{"formula": "amorphous InGaZnO4 cooled from the melt at 270 K/ps", "case": "In atom (bonded to 6 O; 3.93 Å from the defect) at an O vacancy holding two H (charge 0; as two H on metals; the missing O was bonded to 2 In and 2 Ga; nearest metals Ga at 1.8 Å, In at 2.1 Å, Ga at 2.4 Å, In at 2.5 Å and In at 3.6 Å)", "xc": "LAK on r2SCAN geometries", "remark": "such values missed their lab check, which had only other elements; a learned potential made the glass", "C_Q (e²qQ/h) of ¹¹⁵In [MHz]": 242}
{"formula": "amorphous In-Ga-O with In:Ga = 3:1", "case": "In atom (with a share of the trapped electrons; neighbours O at 2.10, 2.14, 2.19, 2.21 and 2.32 Å; nearest metal In at 3.00 Å; 2.23 Å from the defect) at an O vacancy (charge 0; the missing O was bonded to 3 In; nearest metals In at 1.8 Å, In at 2.2 Å, In at 2.3 Å, In at 2.8 Å and Ga at 3.8 Å)", "xc": "r²SCAN", "remark": "such values missed their lab check, which had only other elements; a learned potential made the glass", "C_Q (e²qQ/h) of ¹¹⁵In [MHz]": -164, "electric field gradient asymmetry parameter": 0.42}
{"formula": "amorphous In-Ga-Zn-O (In:Ga:Zn = 10:1:1)", "case": "In atom (neighbours O at 2.08, 2.13, 2.13 and 2.13 Å; H at 1.83 Å; nearest metal In at 3.07 Å; 1.83 Å from the defect) at an O vacancy holding one H (charge +1; as H on metal; the missing O was bonded to 3 In; nearest metals In at 2.0 Å, In at 2.3 Å, In at 2.4 Å, In at 3.1 Å and In at 3.6 Å)", "xc": "LAK on r2SCAN geometries", "remark": "such values missed their lab check, which had only other elements; a learned potential made the glass", "C_Q (e²qQ/h) of ¹¹⁵In [MHz]": 317, "electric field gradient asymmetry parameter": 0.47}
{"formula": "amorphous In-Ga-Zn-O (In:Ga:Zn = 4:2:3)", "case": "In atom (bonded to 5 O; 3.29 Å from the defect) at interstitial H (charge -1; as a hydroxyl; nearest metals Zn at 2.4 Å, In at 2.6 Å, In at 2.6 Å, In at 3.0 Å and In at 3.0 Å)", "xc": "LAK on r2SCAN geometries", "remark": "such values missed their lab check, which had only other elements; a learned potential made the glass; it may ionize in a larger cell; metals trap two of the electrons, and in HSE06 such forms are almost never as stable as charge +1; includes a lasting rearrangement of the glass", "C_Q (e²qQ/h) of ¹¹⁵In [MHz]": 96}
{"formula": "amorphous In-Ga-O with In:Ga = 1:1", "case": "In atom (bonded to 5 O at 2.01 to 2.44 Å), sample 1, generated by quenching, no defect introduced", "xc": "LAK on r2SCAN geometries", "remark": "such values missed their lab check, which had only other elements; a learned potential made the glass", "C_Q (e²qQ/h) of ¹¹⁵In [MHz]": 178}
{"formula": "amorphous In-Ga-Zn-O (In:Ga:Zn = 1:1:4)", "case": "In atom (bonded to 6 O; to 5 O without the defect; 2.64 Å from the defect) at interstitial H (charge -1; as a hydroxyl; nearest metals Zn at 2.3 Å, In at 2.6 Å, Ga at 2.7 Å, In at 2.8 Å and Ga at 2.8 Å)", "xc": "HSE06 on r2SCAN geometries", "remark": "such values missed their lab check, which had only other elements; a learned potential made the glass; it may ionize in a larger cell; metals trap two of the electrons, and in HSE06 such forms are almost never as stable as charge +1", "C_Q (e²qQ/h) of ¹¹⁵In [MHz]": 233}
{"formula": "amorphous In2O3 (a-In2O3)", "case": "In atom (bonded to 5 O and 1 H; to 6 O without the defect; 2.06 Å from the defect) at an O vacancy holding one H (charge +1; as H on metal; the missing O was bonded to 4 In; nearest metals In at 1.9 Å, In at 2.2 Å, In at 2.3 Å, In at 2.5 Å and In at 3.7 Å)", "xc": "HSE06 on r2SCAN geometries", "remark": "such values missed their lab check, which had only other elements; a learned potential made the glass", "C_Q (e²qQ/h) of ¹¹⁵In [MHz]": 361}
{"formula": "amorphous In-Ga-O with In:Ga = 2:1", "case": "In atom (bonded to 5 O; to 6 O without the defect; 2.60 Å from the defect) at an O vacancy holding one H (charge +1; as H on metal; the missing O was bonded to 3 In and 1 Ga; nearest metals In at 2.1 Å, Ga at 2.1 Å, In at 2.4 Å, In at 2.6 Å and In at 3.3 Å)", "xc": "HSE06 on r2SCAN geometries", "remark": "such values missed their lab check, which had only other elements; a learned potential made the glass", "C_Q (e²qQ/h) of ¹¹⁵In [MHz]": -221}
{"formula": "amorphous In-Ga-Zn-O (In:Ga:Zn = 3:1:1)", "case": "In atom (neighbours O at 2.06, 2.10, 2.13 and 2.17 Å; H at 1.85 Å; nearest metal Ga at 3.10 Å; 1.85 Å from the defect) at an O vacancy holding one H (charge +1; as H on metal; the missing O was bonded to 2 In and 1 Zn; nearest metals In at 1.9 Å, In at 2.2 Å, Zn at 3.0 Å, Ga at 3.2 Å and In at 3.7 Å)", "xc": "r²SCAN", "remark": "such values missed their lab check, which had only other elements; a learned potential made the glass; includes a lasting rearrangement of the glass", "C_Q (e²qQ/h) of ¹¹⁵In [MHz]": 131, "electric field gradient asymmetry parameter": 0.82}
{"formula": "amorphous In-Ga-Zn-O (In:Ga:Zn = 5:1:6)", "case": "In atom (bonded to 4 O; 2.70 Å from the defect) at interstitial H (charge -1; as a hydroxyl; nearest metals Zn at 2.3 Å, Zn at 2.4 Å, In at 2.7 Å, In at 2.7 Å and In at 3.1 Å)", "xc": "r²SCAN", "remark": "such values missed their lab check, which had only other elements; a learned potential made the glass; metals trap two of the electrons, and in HSE06 such forms are almost never as stable as charge +1; includes a lasting rearrangement of the glass; the sign means little, as η is near 1", "C_Q (e²qQ/h) of ¹¹⁵In [MHz]": 282, "electric field gradient asymmetry parameter": 0.93}
{"formula": "amorphous In-Ga-Zn oxide (In:Ga:Zn = 4:1:1)", "case": "In atom (bonded to 5 O; 3.13 Å from the defect) at interstitial H (charge +1; as a hydroxyl; nearest metals In at 2.4 Å, In at 2.6 Å, In at 2.7 Å, Zn at 2.7 Å and In at 3.1 Å)", "xc": "LAK on r2SCAN geometries", "remark": "such values missed their lab check, which had only other elements; a learned potential made the glass", "C_Q (e²qQ/h) of ¹¹⁵In [MHz]": 311}
{"formula": "amorphous In-Ga-Zn-O (In:Ga:Zn = 2:1:1)", "case": "In atom (bonded to 6 O; 3.40 Å from the defect) at interstitial H (charge -1; as a hydroxyl; nearest metals Zn at 2.4 Å, Zn at 2.5 Å, In at 2.6 Å, In at 2.8 Å and In at 3.0 Å)", "xc": "LAK on r2SCAN geometries", "remark": "such values missed their lab check, which had only other elements; a learned potential made the glass; metals trap two of the electrons, and in HSE06 such forms are almost never as stable as charge +1", "C_Q (e²qQ/h) of ¹¹⁵In [MHz]": -152}